Calculated properties

crystal, space group, system, theory, remark, Sharvin conductance per unit area through the (001) plane [×10¹⁵ S/m²], Sharvin conductance per unit area through the (100) plane [×10¹⁵ S/m²], Sharvin conductance per unit area through the (110) plane [×10¹⁵ S/m²], Sharvin conductance per unit area through the (101) plane [×10¹⁵ S/m²], Sharvin conductance per unit area through the (111) plane [×10¹⁵ S/m²]
PdSe, P4₂/m, r2SCAN structure, r2SCAN, "its Fermi surface is small, so slight doping could change this greatly; it has a gap, or nearly one, in some functional, so may be no metal", 0.0179, 0.0160, 0.0160, 0.0165, 0.0162